{"compound": "In3Al3As3Bi2Sb", "space_group": "Cm", "method": "PBE+D3(BJ)", "density of states N(E) averaged over approximately EF ± 0.4 eV [states/eV per atom]": 0.127}
{"compound": "ThP2C", "space_group": "R-3m", "method": "PBEsol", "density of states N(E) averaged over approximately EF ± 0.4 eV [states/eV per atom]": 0.470}
{"compound": "WMo6C7", "space_group": "P-6m2", "system": "-0.8% biaxial strain in the (11-20) plane", "method": "r²SCAN", "density of states N(E) averaged over approximately EF ± 0.4 eV [states/eV per atom]": 0.198, "energy difference ΔE with respect to the unstrained lattice [meV per atom]": 3.445, "⟨σ∥⟩ (tension positive) [GPa]": -6.654}
{"compound": "CoPdNi2Si8", "space_group": "Cm", "system": "under biaxial strain of +1.6% in the (010) plane, other dimensions fixed", "method": "r²SCAN", "density of states N(E) averaged over approximately EF ± 0.4 eV [states/eV per atom]": 0.210, "⟨σ∥⟩ (tension positive) [GPa]": 5.558}
{"compound": "Mn5Si3-type pentatantalum trisilicide", "method": "PBEsol", "remark": "doubtful: the average over energy may be far from the value at the Fermi level itself, and can even change the other way", "density of states N(E) averaged over approximately EF ± 0.4 eV [states/eV per atom]": 0.620}
{"compound": "NbW2MoSe8", "space_group": "Pmm2", "system": "(010) plane strained biaxially by -2.25%", "method": "PBE+D3(BJ)", "remark": "doubtful", "density of states N(E) averaged over approximately EF ± 0.4 eV [states/eV per atom]": 0.288}
{"compound": "Ag5NiSn2", "space_group": "Pm", "system": "(100) plane strained biaxially by +1.2%", "method": "PBE", "density of states N(E) averaged over approximately EF ± 0.4 eV [states/eV per atom]": 0.394}
{"compound": "TiReS2Se2", "space_group": "Pm", "method": "PBE", "density of states N(E) averaged over approximately EF ± 0.4 eV [states/eV per atom]": 0.467}
{"compound": "NbTi3O8", "space_group": "P2/m", "method": "GFN1-xTB (tight binding)", "density of states N(E) averaged over approximately EF ± 0.4 eV [states/eV per atom]": 0.351, "ΔE (vs. C2/m phase) [meV per atom]": -20.37}
{"compound": "Mn2CoNi", "space_group": "Pmmm", "system": "-0.5% biaxial strain in the (001) plane", "method": "PBEsol", "density of states N(E) averaged over approximately EF ± 0.4 eV [states/eV per atom]": 1.264, "highest spin moment of any atom [Bohr magnetons]": 2.109, "energy difference ΔE with respect to the unstrained lattice [meV per atom]": 0.747, "⟨σ∥⟩ (tension positive) [GPa]": -2.378}
{"compound": "Mo3ReS8", "space_group": "Imm2", "system": "+1.8% [001]/[010] shear strain", "method": "PBE+D3(BJ)", "density of states N(E) averaged over approximately EF ± 0.4 eV [states/eV per atom]": 0.241, "energy difference ΔE with respect to the unstrained lattice [meV per atom]": 0.381, "shear stress τ [GPa]": 0.390}
{"compound": "RuIrCo", "space_group": "P3m1", "system": "+1% [11-20] uniaxial strain", "method": "PBEsol", "density of states N(E) averaged over approximately EF ± 0.4 eV [states/eV per atom]": 1.208, "highest spin moment of any atom [Bohr magnetons]": 1.356, "energy difference ΔE with respect to the unstrained lattice [meV per atom]": 2.072, "σ_uniaxial (tensile > 0) [GPa]": 4.969}